KCr5Te8 (#12) by r2SCAN+rVV10 -> energy of formation -0.56 eV per atom
CaYZn2 (Fm-3m) by DFT-r2SCAN -> permittivity at 633 nm (ε1) 1.0, permittivity at 633 nm (ε2) 12
Ti5Sn2 (#12) by DFT-r2SCAN -> largest spin moment within a sphere 0.88 μB
ZrFe4Ir (#216) by DFT-r2SCAN -> states at the Fermi level 0.77 per eV per atom
TlFeCl5 (P-1) by r2SCAN+U+rVV10 -> electron mass (at 16° from [011]) 1.8 m_e, electron mass (at 26° from the normal to the bc plane) 3.3 m_e, electron mass (at 24° from [110]) 13 m_e
LaTb3Cr4O12 (#6) by r2SCAN+U -> volume 11.2 Å³ per atom
La3Pt8Ga (#160) by DFT-r2SCAN -> mean Bader basin volume (La) 19.6 Å³, mean Bader basin volume (Pt) 20.0 Å³, mean Bader basin volume (Ga) 17.2 Å³
La2Pd8As (Amm2) by DFT-r2SCAN -> states at the Fermi level per eV per atom of its element (La 5d) 0.28, states at the Fermi level per eV per atom of its element (La 4f) 0.046, states at the Fermi level per eV per atom of its element (Pd 4d) 0.31, states at the Fermi level per eV per atom of its element (As 4s) 0.033, states at the Fermi level per eV per atom of its element (As 4p) 0.53
Li2Au2GaGe (#187) by DFT-r2SCAN -> mean Bader charge (Li) 0.88 e, mean Bader charge (Au) -1.09 e, mean Bader charge (Ga) 0.34 e, mean Bader charge (Ge) 0.09 e
Eu2IrH6 (#225) by DFT-HSE06 -> calculated band gap 0.00 eV
V2Fe2Co (Cmcm) by DFT-r2SCAN -> volume 12.1 Å³ per atom
C8H16N2O6Zn (#14) by r2SCAN+rVV10 -> energy above hull 118 meV/atom, cohesive energy 4.42 eV/atom, density 1.94 g/cm³
YCu2In3 (P6/mmm) by DFT-r2SCAN -> field gradient Vzz (Y) 2.04 ×10²¹ V/m², field gradient's asymmetry (Y) 0.00, field gradient Vzz (Cu) -0.45 ×10²¹ V/m², field gradient's asymmetry (Cu) 0.00, quadrupole coupling size (Cu) 2.37 MHz, highest NQR line (Cu) 1.18 MHz
CaLa2Mn3O9 (P-3c1) by r2SCAN+U -> plasma frequency 2.92 eV, rms Fermi velocity 6.39 ×10⁵ m/s, resistivity times mean free path 38.0 ×10⁻¹⁶ Ω m², lowest plasma frequency 2.89 eV, highest plasma frequency 2.97 eV, resistivity times mean free path along best axis 36.4 ×10⁻¹⁶ Ω m²
YAgBi2 (P4/nmm) by r2SCAN+rVV10 -> nearest neighbours (Ag–Bi) 2.96 Å, nearest neighbours (Bi–Bi) 3.15 Å, nearest neighbours (Y–Bi) 3.24 Å
NaCaFe2Si4O12 (#1) by DFT-HSE06 -> calculated least direct gap 1.41 eV
MnNbVO6 (#29) by r2SCAN+U -> energy above hull 11 meV/atom, density 4.93 g/cm³
C10H17NO3S (#2) by r2SCAN with spin–orbit coupling -> valence spin splitting 0.00 meV, valence spin splitting coefficient α 0.00 eV Å, conduction spin splitting 0.00 meV, conduction spin splitting coefficient α 0.00 eV Å
La3ZnAl (Cmcm) by DFT-r2SCAN -> nearest neighbours (La–Zn) 3.22 Å, nearest neighbours (La–Al) 3.24 Å
Ti2V2Mo3 (#166) by DFT-r2SCAN -> wavelength (dip in reflectance) 390 nm, reflectance (dip in reflectance) 53 %
La3In7 (#65) by DFT-r2SCAN -> width of hyperbolic range 0.00 eV, mean interband ε2 from 800 to 2500 nm 60
Sr2Pt12Ge7 (#174) by DFT-r2SCAN -> states at Fermi level with spin-orbit coupling 0.37 per eV per atom
Cu2Ti3Sb(PO4)6 (R3) by DFT-HSE06 -> calculated least direct gap 1.34 eV, calculated band gap with spin-orbit coupling 1.30 eV
ScRu2IrC (#123) by DFT-r2SCAN -> reflectance (450 nm) 56 %, reflectance (550 nm) 52 %, reflectance (633 nm) 49 %, reflectance (650 nm) 48 %